DFT results

| Crystal | Case | Theory | Remark | Result |
|---|---|---|---|---|
| the reaction chain-C6* → 2 CCC* on Si-terminated tetragonal WSi2(112) | chain-C6: a chain of bare carbon atoms | harmonic transition-state theory on r²SCAN+rVV10//rev-vdW-DF2 | the same calculation in rev-vdW-DF2 missed its lab check on barriers | log10 of the forward rate constant in s⁻¹ (200 °C) -14.5; log10 of the forward rate constant in s⁻¹ (300 °C) -9.5; log10 of the forward rate constant in s⁻¹ (400 °C) -6.0 |
| an adlayer of N(CH3)2 on Si-terminated CoSi2(111) | 1.12 nm² cell | rev-vdW-DF2 | the surface itself rearranges; the thin slab's top layer has slid | work function (6.3 per nm²) 3.48 eV; mean Bader charge per adsorbate (6.3 per nm²) -0.75 e |
| gas-phase reaction In(NEtMe)3 → In(NHMe)(NEtMe)2 + C2H4 | - | CCSD(T)//PBE0-D3(BJ) | not checked against measurements | reaction enthalpy at 298 K 76.5 kJ/mol |
| methyl-terminated amorphous SiO2 with residual OH (2.8 Si-CH3 and 1.4 OH per nm²), a model of SiOCH | reaction [CHO2]* + Ru(tmm)(CO)3 → [CHO2]Ru(tmm)(CO)2* + CO (Ru(tmm)(CO)3 = tricarbonyl(trimethylenemethane)ruthenium) at a full inhibitor layer of HCOOH (bound by HCOOH + OH* → CHO2* + H2O; 1.4 per nm²), less one molecule per cell,, 1.45 nm² of surface per supercell | HSE06-D3(BJ)//r²SCAN+rVV10 | not checked against measurements; one patch of a glass that a learned potential made; the slab may have a lower form | reaction energy (from the separated reactants to the adsorbed products) 0.80 eV; reaction energy (from the separated reactants to the separated products) 1.02 eV |
| amorphous-like RuO2 layer on Ru(0001) with 3.8 surface OH per nm² (modelling Ru's native oxide) | reaction OH* + AcOH → OAc* + H2O (AcOH = acetic acid), 1.57 nm² of surface per supercell | rev-vdW-DF2//r²SCAN+rVV10 | not checked against measurements; its electronic state is in doubt; one patch of a glass that a learned potential made; the path is probably at a poor site | reaction energy (from the separated reactants to the adsorbed products) -0.99 eV; reaction energy (from the separated reactants to the separated products) -0.25 eV; desorption energy of the gaseous product 0.75 eV |
| pair of neutral Be and Bi atoms in vacuum | b = 0 trajectory on the lowest electronic state found, as a function of relative translational energy | scalar-relativistic ωB97M-V | not checked against measurements; lacks spin-orbit coupling, which matters here | distance of closest approach (at 1 eV) 1.839 Å; distance of closest approach (at 3 eV) 1.683 Å; distance of closest approach (at 10 eV) 1.435 Å; distance of closest approach (at 30 eV) 1.149 Å; distance of closest approach (at 100 eV) 0.857 Å |
| polar Pca2₁ phase of HfO2 with 3.12 cat.% Ca and compensating vacancies on 1.56% of O sites | (001)-oriented film, ε = -3% (biaxial), one Hf31CaO63 special quasirandom structure, monodomain, x1 along the long cell axis, x3 along P referenced to fluorite | PBEsol | not checked against measurements | piezoelectric constant e31 -0.44 C/m²; piezoelectric constant e32 -1.57 C/m²; piezoelectric constant e15 0.08 C/m²; piezoelectric constant e24 0.82 C/m² |
| gaseous BH(NH2) | name: amidohydridoboron | r²SCAN-D4//ωB97X-D3(BJ) | not checked against measurements | vertical ionization energy 8.26 eV; adiabatic ionization energy 7.11 eV |
| pair of neutral S and Hg atoms in vacuum | lowest-energy state found, with respect to the isolated atoms | scalar-relativistic Hartree-Fock | not checked against measurements | interaction energy (1.3 Å apart) 39.49 eV; interaction energy (1.4 Å apart) 26.02 eV; interaction energy (1.5 Å apart) 17.04 eV; interaction energy (1.6 Å apart) 11.05 eV; interaction energy (1.8 Å apart) 4.530 eV; interaction energy (2 Å apart) 1.911 eV |
| a-InGaO (In:Ga = 3:1) | O atom (bonded to 3 In; 3.17 Å from the defect) at an O vacancy (charge 0; the missing O was bonded to 3 In and 1 Ga; nearest metals Ga at 1.5 Å, In at 1.8 Å, In at 2.4 Å, In at 3.3 Å and Ga at 3.3 Å) | r2SCAN | such values missed their lab check; a learned potential made the glass | quadrupole coupling C_Q of ¹⁷O 5.47 MHz; field-gradient asymmetry η 0.21 |
| the gas-phase dissociative ionization e⁻ + GeF(OH)3 → Ge(OH)3 + F⁺ + 2 e⁻ | - | PBE0-D3(BJ)//ωB97X-D3(BJ) | not checked against measurements | thermochemical threshold energy at 0 K 22.72 eV |
| perovskite modification of BaTiO3 | (110) epitaxial film at a biaxial misfit strain of 0%, R3m phase, pseudocubic axes chosen so that a ≤ b | LDA | not checked against measurements | lattice constant a 3.949 Å; lattice constant b 3.949 Å; lattice constant c 3.948 Å; volume per formula unit 61.56 Å³; mean bond angle at the anions that join octahedra 174.1 degrees; largest deviation of a cell angle from 90° 0.1 degrees |